| formula | case | theory | remark | result |
|---|---|---|---|---|
| clean Mo(110) | butyl(dimethylamino)dimethylsilane adsorbed, lateral cell area: 1.12 nm² | RPBE//r2SCAN+rVV10 | not checked against measurements; crowded by its periodic images | adsorption energy for molecular (undissociated) adsorption, negative if favourable 0.73 eV |
| W-substituted C54-TiSi2(111) (Si-terminated, one Si → W, site depth 3.1 Å) | c > b > a cell setting | BEEF-vdW on rescaled rev-vdW-DF2 geometries | the same calculation in rev-vdW-DF2 missed its lab check on pure metals; the clean surface is partly reconstructed | substitution energy E_sub (W on the Si site, elemental solid reference states) 1.43 eV; ΔE_seg (this site minus the equivalent site at 4.4 Å depth) -0.53 eV |
| amorphous Si3N4, surface groups: 4.3 NH2/nm² + 4.3 NH/nm² | reaction [C3H4F3S]* + MoO2Cl2 → Cl* + [C3H4F3S]MoO2Cl at a full inhibitor layer of CF3C2H4SH (bound by CF3C2H4SH + NH2* → C3H4SF3* + NH3; 3.4 per nm²), 1.16 nm² supercell, gas pressure 10 Pa | transition-state theory on HSE06-D3(BJ)//r2SCAN+rVV10 | not checked against measurements; from a constrained structure, not a true saddle; its edge-sharing tetrahedra may be unusually reactive; one patch of a glass that a learned potential made; the slab has a lower form; the true top may be higher; with estimated vibrations | Arrhenius activation energy for reaction from the adsorbed state (400 °C) 0.35 eV; log10[k(400 °C)/s⁻¹] for the adsorbed precursor state reacting 9.7; log10 of the rate constant of the reverse reaction in s⁻¹ at 400 °C 9.2; lg of the reactive collision probability at the surface at 400 °C -3.9 |
| Cr–Mo pair (neutral atoms, isolated) | lowest-energy electronic solution found, head-on encounter, energy as ECM | scalar-relativistic PBE0 | not checked against measurements | turning-point distance for a collision energy of 1 eV 1.622 Å; turning-point distance for a collision energy of 3 eV 1.519 Å; turning-point distance for a collision energy of 10 eV 1.367 Å; turning-point distance for a collision energy of 30 eV 1.200 Å; turning-point distance for a collision energy of 100 eV 0.989 Å; turning-point distance for a collision energy of 300 eV 0.794 Å |